DFT results

## Nb12AlSnSb2 [Fm-3]
DFT (r2SCAN) results
net magnetization: 0.0 μB/atom

## Ca2MgMoO6 [#14]
r²SCAN+U results
net magnetization: 0.0 μB/atom

## Rb2WO3(SeO3) [#62]
hybrid DFT (HSE06) results
net magnetization: 0.0 μB/atom

## Li5BaYHgSb4 [#156]
r²SCANh results
net magnetization: 0.0 μB/atom

## VCr3SiB4 [Imm2]
DFT (r2SCAN) results
net magnetization: 0.0 μB/atom

## ZrNb3Zn [#99]
DFT (r2SCAN) results
net magnetization: 0.0 μB/atom

## chalcopyrite lithium indium telluride
hybrid DFT (HSE06) results
net magnetization: 0.0 μB/atom

## Ag3CrO4 [#5]
DFT (r2SCAN) results
remark: the magnetic order is undecided
net magnetization: 0.1 μB/atom

## Gd2ZrO5 [#63]
DFT (r2SCAN) results
net magnetization: 0.0 μB/atom

## NaMg5CdInO8 [Pm]
DFT (r2SCAN) results
net magnetization: 0.0 μB/atom

## barium thorate [#62]
DFT (r2SCAN) results
net magnetization: 0.0 μB/atom

## Co2Pt [#71]
DFT (r2SCAN) results
net magnetization: 1.5 μB/atom

## Y4Cr2TaSbO14 [C2/m]
r²SCAN+U results
remark: the magnetic order is undecided
net magnetization: 0.3 μB/atom

## FeCo2Be [#225]
DFT (r2SCAN) results
net magnetization: 1.3 μB/atom

## La3YSb4Te4 [#25]
r²SCAN+rVV10 results
net magnetization: 0.0 μB/atom

## Be12BC5 [#129]
DFT (r2SCAN) results
net magnetization: 0.0 μB/atom

## In2Ti5O12 [#12]
DFT (r2SCAN) results
net magnetization: 0.0 μB/atom

## Na6BaSn2O6 [#148]
DFT (r2SCAN) results
net magnetization: 0.0 μB/atom

## MgAl4S7 [#216]
DFT (r2SCAN) results
net magnetization: 0.0 μB/atom

## CaV2O4 [#88]
r²SCAN+U results
remark: the magnetic order is undecided
net magnetization: 0.6 μB/atom

## MnFe5Si2 [#123]
DFT (r2SCAN) results
net magnetization: 0.0 μB/atom

## LaBiTe5 [#63]
r²SCAN+D4 results
net magnetization: 0.0 μB/atom

## CsHf2V3O12 [#167]
r²SCAN+U results
net magnetization: 0.0 μB/atom

## rutile-type beryllium fluoride [#136]
DFT (r2SCAN) results
net magnetization: 0.0 μB/atom